First-principles data

Q: What does DFT (r2SCAN) give for YLiSiO$_4$ (P2$_1$/c)?
A: The energy spacing of the two uppermost valence bands is 0.04 eV.

Task: estimate the r2SCAN+rVV10 result for C$_{11}$H$_{11}$N$_3$O (P2$_1$).
Answer: energy spacing of the two uppermost valence bands 0.00 eV

Task: estimate the DFT (r2SCAN) result for TaCu$_3$TeSe$_3$ (R3m).
Answer: energy spacing of the two uppermost valence bands 0.00 eV

Q: What does r2SCAN+rVV10 give for AgBaPoF (P4/nmm)?
A: The energy spacing of the two uppermost valence bands is 0.00 eV.

Task: estimate the r2SCAN+rVV10 result for ScK$_3$Br$_6$ (P2$_1$/c).
Answer: energy spacing of the two uppermost valence bands 0.00 eV

Task: estimate the r2SCAN+rVV10 result for C$_{13}$H$_{11}$Cl$_2$NO$_4$ (P$\bar{1}$).
Answer: energy spacing of the two uppermost valence bands 0.07 eV

Q: What does DFT (r2SCAN) give for RbGaH$_2$P$_2$O$_6$ (P6$_3$mc)?
A: The energy spacing of the two uppermost valence bands is 0.00 eV.

Task: estimate the DFT (r2SCAN) result for GaMgKF$_6$ (Imma).
Answer: energy spacing of the two uppermost valence bands 0.00 eV

Task: estimate the DFT (r2SCAN) result for MoNb$_4$Ba$_7$O$_{20}$ (P3m1).
Answer: energy spacing of the two uppermost valence bands 0.01 eV

Q: What does DFT (r2SCAN) give for Lu$_2$O$_2$Se (P$\bar{3}$m1)?
A: The energy spacing of the two uppermost valence bands is 0.00 eV.

Q: What does r2SCAN+rVV10 give for CaI2·6H2O (P321)?
A: The energy spacing of the two uppermost valence bands is 0.00 eV.

Task: estimate the r2SCAN+rVV10 result for C$_{10}$H$_6$Cl$_2$N$_2$S$_2$ (P$\bar{1}$).
Answer: energy spacing of the two uppermost valence bands 0.19 eV

Q: What does r2SCAN+rVV10 give for C$_3$H$_{16}$N$_6$O$_2$S$_3$ (C2/c)?
A: The energy spacing of the two uppermost valence bands is 0.00 eV.

Q: What does DFT (r2SCAN) give for AlCrP (I4mm)?
A: The energy spacing of the two uppermost valence bands is 1.15 eV.

Task: estimate the DFT (r2SCAN) result for cubic boracite Mg$_3$B$_7$O$_{13}$Cl.
Answer: energy spacing of the two uppermost valence bands 0.00 eV

Task: estimate the r2SCAN+rVV10 result for Sn$_3$Ag$_2$Te$_4$ (C2/m).
Answer: energy spacing of the two uppermost valence bands 0.36 eV